First-principles data

- tetragonal ScZr2Al (space group I4/mmm): PET-MAD-S 1.6 (machine-learned potential) elastic constant C44 48.03 GPa, Poisson's ratio (Hill average) 0.334, longitudinal speed of sound in a polycrystal 4.760 km/s, transverse speed of sound in a polycrystal 2.376 km/s, elastic Debye temperature 286.2 K
- tetragonal Ga2Al2B3Sb7 (space group I-4m2): PET-OMAD-S (machine-learned potential) elastic constant C44 43.12 GPa, Poisson's ratio (Hill average) 0.274, Vickers hardness (empirical estimate) 5.375 GPa, longitudinal speed of sound in a polycrystal 4.604 km/s, transverse speed of sound in a polycrystal 2.568 km/s, elastic Debye temperature 296.4 K